Computed values

an O vacancy with added H near the interface of amorphous Al2O3 on amorphous SiO2 (0.6 Å into the amorphous Al2O3 from interface 1) was studied in TASK (remark: one site in one model; a metastable level in HSE06; includes a wider rearrangement of the stack; the same calculation in HSE06 missed its lab check), where its (0/-1) charge transition level above the VBM of amorphous Al2O3 equals 3.36 eV.